{"compound": "NaCrO2 (sodium chromite)", "space_group": "C2/m, #12", "method": "r²SCAN", "directionally averaged hole effective mass (harmonic mean) [m0]": 2.449, "maximum spin magnetic moment on a single atom [Bohr magnetons]": 2.815}